* Mg2PdAu3Zn10 intermetallic [Cm]: BEEF-vdW N(E) within ~0.4 eV of E_F 0.283 states/eV per atom
* Pt2CuGa intermetallic [P4/mmm]: DFT-PBEsol N(E) within ~0.4 eV of E_F 0.238 states/eV per atom, G_VRH 81.54 GPa, E_Hill 217.8 GPa, elastic stiffness constant C11 317.3 GPa, elastic stiffness constant C12 173.9 GPa, elastic stiffness constant C13 181.7 GPa
* Cr2NiB2 (chromium nickel boride) [P4/mbm], N on the B site, 1 of 16 replaced: r2SCAN+rVV10 N(E) within ~0.4 eV of E_F 0.705 states/eV per atom
* Y8Ge5Te [I-4], Bi substituting for Ge (site 1 of 2), 1 in 10: HSE12s N(E) within ~0.4 eV of E_F 0.675 states/eV per atom
* Mg3Y2Cu [R-3m], Lu substituting for Y, 1 in 8: DFT (r2SCAN) N(E) within ~0.4 eV of E_F 0.801 states/eV per atom
* Y4SiSeS2 [P2/m], Lu substituting for Y (next to 3 S, 1 Se and 2 Si), 1 in 16: DFT (r2SCAN) N(E) within ~0.4 eV of E_F 0.313 states/eV per atom
* Zr5Pb3Sn intermetallic [P63/mcm], In on the Sn site, 1 of 4 replaced: DFT (LDA) N(E) within ~0.4 eV of E_F 0.651 states/eV per atom
* La2Ir3CuP4 (lanthanum iridium copper phosphide) [P-4m2], neutral B at an interstitial site, 30-atom host supercell: DFT-PBEsol N(E) within ~0.4 eV of E_F 0.360 states/eV per atom
* Cr5S8 (chromium sulfide) [C2/m], P on the S site (site 2 of 3), 1 of 16 replaced: hybrid DFT (HSE06) (remark: not the ground state) N(E) within ~0.4 eV of E_F 0.117 states/eV per atom, spin polarization ratio near the Fermi energy 64.39 %, net spin magnetization integrated over the cell 27.01 μ_B, largest atomic spin magnetic moment 3.018 μ_B
* Co4SnSb12 [Im-3]: DFT (LDA) N(E) within ~0.4 eV of E_F 0.350 states/eV per atom
* HfPt6Cu intermetallic [P4/mmm], Zn on the Cu site, 1 of 4 replaced: DFT (r2SCAN) N(E) within ~0.4 eV of E_F 0.716 states/eV per atom
* NbRh2Pd intermetallic [P4/mmm], Zn on the Pd site, 1 of 8 replaced: DFT (r2SCAN) N(E) within ~0.4 eV of E_F 0.571 states/eV per atom
* Ag2MnSbSe4 [Pmn21], neutral vacant Ag site, 32-atom host supercell: r2SCAN+rVV10 N(E) within ~0.4 eV of E_F 0.208 states/eV per atom, spin polarization ratio near the Fermi energy 8.63 %, net spin magnetization integrated over the cell 17.15 μ_B, largest atomic spin magnetic moment 4.328 μ_B
* YRhAl4Ge2 (yttrium rhodium aluminum germanide) [R-3m], neutral Rh on the Ge site, 32-atom host supercell: rev-vdW-DF2 N(E) within ~0.4 eV of E_F 0.317 states/eV per atom
* C2Hf7N5 [I4/mmm], Ti on the Hf site (site 3 of 4), 7.14% Ti doping: r2SCAN+SOC (remark: doubtful) N(E) within ~0.4 eV of E_F 0.244 states/eV per atom
* Ba2Rh5Ge4 (barium rhodium germanide) [Fmmm], neutral vacant Ba site, 33-atom host supercell: hybrid DFT (HSE06) N(E) within ~0.4 eV of E_F 0.305 states/eV per atom